silicon (Si) (Fd-3m) (in compression along [111], other stresses relaxed) was studied in RPBE, where its true compressive stress at 12% compression equals 20.2 GPa, its true compressive stress at 14% compression equals 22.5 GPa, its true compressive stress at 16% compression equals 24.4 GPa, its true compressive stress at 18% compression equals 25.0 GPa and its true compressive stress at 20% compression equals 24.5 GPa. Within DFT-r2SCAN, silicon carbide (SiC) (P63mc) (4H polytype, in compression along [0001], other stresses relaxed) is found to have a true compressive stress at 12% compression of 74.9 GPa, a true compressive stress at 14% compression of 85.1 GPa, a true compressive stress at 16% compression of 93.2 GPa, a true compressive stress at 18% compression of 96.8 GPa, a true compressive stress at 20% compression of 98.2 GPa and a true compressive stress at 21% compression of 97.9 GPa. ruthenium (Ru) (P63/mmc) (in compression along [0001], other stresses relaxed) was studied in DFT-PBEsol, where its true compressive stress at 0.8% compression equals 4.92 GPa, its true compressive stress at 2% compression equals 12.8 GPa, its true compressive stress at 4% compression equals 26.8 GPa, its true compressive stress at 6% compression equals 40.8 GPa, its true compressive stress at 8% compression equals 54.3 GPa and its true compressive stress at 10% compression equals 65.8 GPa. Within DFT-r2SCAN, cobalt disilicide (CoSi2) (Fm-3m) (fluorite-type structure, in compression along [110], other stresses relaxed) (remark: past the first instability in r2SCAN) is found to have a true compressive stress at 6% compression of 8.57 GPa, a true compressive stress at 8% compression of 10.3 GPa, a true compressive stress at 10% compression of 11.5 GPa, a true compressive stress at 12% compression of 13.4 GPa, a true compressive stress at 12.5% compression of 13.4 GPa and a true compressive stress at 13% compression of 13.6 GPa. Within DFT-r2SCAN, C (Fd-3m) (in compression along [110], other stresses relaxed) is found to have a true compressive stress at 0.8% compression of 9.84 GPa, a true compressive stress at 2% compression of 25.5 GPa, a true compressive stress at 4% compression of 54.3 GPa, a true compressive stress at 6% compression of 86.8 GPa, a true compressive stress at 8% compression of 123.0 GPa and a true compressive stress at 10% compression of 163.6 GPa. silicon nitride (Si3N4) (P63/m) (β-Si3N4-type structure, in compression along [0001], other stresses relaxed) was studied in DFT-r2SCAN, where its true compressive stress at 0.8% compression equals 4.34 GPa, its true compressive stress at 2% compression equals 11.2 GPa, its true compressive stress at 4% compression equals 23.7 GPa, its true compressive stress at 6% compression equals 37.3 GPa, its true compressive stress at 8% compression equals 52.6 GPa and its true compressive stress at 10% compression equals 69.3 GPa. Within DFT-PBEsol, titanium nitride (TiN) (Fm-3m) (in compression along [110], other stresses relaxed) (remark: past the first instability in r2SCAN) is found to have a true compressive stress at 20% compression of 121.3 GPa, a true compressive stress at 22% compression of 127.6 GPa, a true compressive stress at 24% compression of 131.9 GPa, a true compressive stress at 25% compression of 134.3 GPa, a true compressive stress at 26% compression of 132.3 GPa and a true compressive stress at 26.5% compression of 129.1 GPa. molybdenum (Mo) (Im-3m) (in compression along [111], other stresses relaxed) was studied in DFT-r2SCAN, where its true compressive stress at 0.8% compression equals 2.21 GPa, its true compressive stress at 2% compression equals 5.99 GPa, its true compressive stress at 4% compression equals 13.4 GPa, its true compressive stress at 6% compression equals 22.1 GPa, its true compressive stress at 8% compression equals 32.3 GPa and its true compressive stress at 10% compression equals 44.5 GPa. Within DFT-r2SCAN, GaN (P63mc) (wurtzite structure, in compression along [2-1-10], other stresses relaxed) (remark: past the first instability in r2SCAN) is found to have a true compressive stress at 26.8% compression of 161.2 GPa and a true compressive stress at 27.4% compression of 161.5 GPa. titanium disilicide (TiSi2) (Fddd) (C54 structure, axes b < a < c, in compression along [001], other stresses relaxed) was studied in RPBE, where its true compressive stress at 12% compression equals 59.0 GPa and its true compressive stress at 14% compression equals 69.2 GPa.